Simulation summary

Q: What does HSE06 with spin-orbit coupling give for orthorhombic CdZnGa3As3S2 (Pmn21)?
A: The DOS effective mass of electrons in the n region is 0.13 mₑ and the theoretical difference between the lowest direct and fundamental band gaps (E_dir − E_g) is 0.00 eV.

Task: estimate the HSE06 with spin-orbit coupling result for InGa7N8 (Cm).
Answer: DOS effective mass of electrons in the n region 0.20 mₑ and theoretical difference between the lowest direct and fundamental band gaps (E_dir − E_g) 0.00 eV

Q: What does HSE06 with spin-orbit coupling give for tetragonal ordered BeIn0.5Ga1.5SnAs4 (P-4)?
A: The DOS effective mass of electrons in the n region is 0.30 mₑ and the theoretical difference between the lowest direct and fundamental band gaps (E_dir − E_g) is 0.05 eV.

Q: What does HSE06 with spin-orbit coupling give for orthorhombic KMg2BiSe (Cmcm)?
A: The DOS effective mass of electrons in the n region is 0.23 mₑ and the theoretical difference between the lowest direct and fundamental band gaps (E_dir − E_g) is 0.04 eV.